Calculated properties

Within DFT-PBEsol, Zn₂Ni₄Y₂La (010) (C2/m) (4.1 Å slab) is found to have a surface energy of 1.41 J/m2.
The (10-11) surface of Ca4Ag2Ga (R-3m) (8.8 Å film) was studied in DFT-HSE06 (remark: doubtful: it includes the strain energy of another functional's geometry), where its surface energy equals 0.63 J/m2.
Within DFT-r2SCAN, AcOCl (100) (P4/nmm) (4.2 Å slab) is found to have a surface energy of 0.60 J/m2.
The (001) surface plane of marrite (PbAgAsS₃) (3.6 Å slab) was studied in DFT-r2SCAN, where its surface energy equals 0.22 J/m2.
The (010) surface of Cs2NaVO4 (P21/m) (15.3 Å film) was studied in DFT-HSE06, where its surface energy equals 0.31 J/m2.
ordered TiNiGe₀.₅Si₀.₅ (010) (Pmc2₁) (14.0 Å slab) was studied in MACE-MPA-0 (machine-learned potential), where its surface energy equals 2.14 J/m2.
Within rev-vdW-DF2, Ba₂Ca₂SbBiS (100) (I4mm) (7.8 Å slab) (remark: doubtful: it includes the strain energy of another functional's geometry) is found to have a surface energy of 0.76 J/m2.
Fr₃As (0001) (P6₃/mmc) (22.7 Å slab) was studied in r²SCAN+D3(BJ)+SOC (remark: doubtful: it includes the strain energy of another functional's geometry), where its surface energy equals 0.21 J/m2.
The (110) surface of Ru2Rh2NiAl5 (P4mm) (8.4 Å film) was studied in DFT-PBEsol, where its surface energy equals 2.30 J/m2.
In₂CuAsTe₂ (100) (I4̄m2) (4.4 Å slab) was studied in DFT-HSE06 (remark: doubtful: it includes the strain energy of another functional's geometry), where its surface energy equals 0.32 J/m2.
SnInPt₄Ba₂ (101̄0) (P3̄m1) (12.0 Å slab) was studied in DFT-HSE06 (remark: doubtful: it includes the strain energy of another functional's geometry), where its surface energy equals 1.13 J/m2.
The (110) surface of Pt5Pd3 (P4/mmm) (9.8 Å film) was studied in DFT-r2SCAN, where its surface energy equals 1.97 J/m2.